DFT results

## ZrTi3N2 in Amm2
DFT-HSE06 results
density of states within about 0.4 eV of the Fermi level: 0.370 states/eV per atom

## TiSi2 in P3212, Cd incorporated on the Ti sublattice (Cd_Ti), 1 out of 9
PET-MAD-S 1.6 (machine-learned potential) results
substitution energy: 3.96 eV

## Ti2Mn2Rh2GaAl in P-4m2, neutral antisite Rh on the Ti sublattice (Rh_Ti) (site 2 of 2), 32-atom simulation cell, with respect to the elemental phases
PET-OMat-S (machine-learned potential) results
defect formation energy: 1.38 eV

## Cd4HgSeTe4 in Imm2
DFT-HSE06 results
lattice constant a: 4.593 Å
lattice constant b: 22.95 Å
lattice constant c: 6.461 Å
density: 6.044 g/cm³
mean distance to the nearest neighbour: 2.770 Å
shortest distance between two atoms: 2.665 Å

## chalcopyrite CuAlSe2, Te incorporated on the Al sublattice (Te_Al), 1 out of 8
PET-OMat-S (machine-learned potential) results
substitution energy: 3.35 eV

## NbW2S4Te2 in Cm, sheet, 2 layers
DFT-r2SCAN results
density of states within about 0.2 eV of the Fermi level: 0.355 states/eV per atom

## HfZrIr6B in F-43m
LAK results
remark: doubtful: it includes the strain energy of another functional's geometry
energy of mixing from Zr2Ir6B and Hf2Ir6B in the Fm-3m structure: 0.809 meV/atom

## Ga3P2As in C2/m
MACE-MPA-0 (machine-learned potential) results
volume: 21.7 Å³/atom

## Sc2Pt3CuSi4 in P-4m2, neutral vacancy on the Pt sublattice (V_Pt) (12-fold site), 40-atom simulation cell, with respect to the elemental phases
r2SCAN+SOC results
defect formation energy: 2.66 eV

## CdZn4SeTe4 in R3m
DFT-r2SCAN results
energy of formation: -0.58 eV/atom

## V5W2Cr in I4/mmm, Ni incorporated on the Cr sublattice (Ni_Cr), 1 out of 4
DFT-r2SCAN results
substitution energy: -0.55 eV

## CoNi7 in P-6m2, Cu incorporated on the Ni sublattice (Cu_Ni) (site 1 of 3), 1 out of 21
DFT (LDA) results
remark: doubtful: it includes the strain energy of another functional's geometry
substitution energy: 0.08 eV

## Ca6As3O2 in I4/mmm, neutral interstitial Ca (Ca_i), cell size N_atoms = 33
DFT-r2SCAN results
density of states within about 0.4 eV of the Fermi level: 0.371 states/eV per atom

## Ba3SrMg4Ag4 in Amm2
DFT-PBEsol results
density of states within about 0.4 eV of the Fermi level: 0.719 states/eV per atom
energy of mixing from BaMgAg and SrMgAg in the I4/mmm structure: 0.253 meV/atom

## TiIrCuAl in F-43m, Pt incorporated on the Ir sublattice (Pt_Ir), 1 out of 8
DFT-HSE06 results
remark: doubtful: it includes the strain energy of another functional's geometry
substitution energy: -0.34 eV

## Hg3ZrSe2Cl6 in P21/c
DFT (LDA) results
calculated widest gap near the Fermi level: 2.349 eV
calculated gap between filled and empty levels: 2.349 eV

## CuAlSTe in Cc
DFT-r2SCAN results
lattice constant a: 8.001 Å
lattice constant b: 8.001 Å
lattice constant c: 6.829 Å

## Ti4CoZn3 in P4/mmm
DFT-r2SCAN results
lattice constant a: 3.053 Å
lattice constant c: 12.53 Å

## ZrGeO4 in I41/amd
DFT-PBEsol results
energy of formation: -2.61 eV/atom

## Ir3CoSi2 in Pmc21
HSEsol results
density of states within about 0.4 eV of the Fermi level: 0.342 states/eV per atom
spin polarisation near the Fermi level: 20.39 %
largest spin moment on one atom: 1.534 μB

## CoPt3 in Pmmm, (110)-oriented surface, d_slab = 6.6 Å
vdW-DF results
work function: 5.38 eV

## SrCaMg4Pt2 in Pm
DFT-HSE06 results
density of states within about 0.4 eV of the Fermi level: 0.447 states/eV per atom

## NiCu2Al2 in Cm, (010)-oriented surface, d_slab = 7.1 Å
HISS results
work function: 4.43 eV

## Mg2La2Sb2N in I4/mmm
DFT-HSE06 results
density of states within about 0.4 eV of the Fermi level: 0.283 states/eV per atom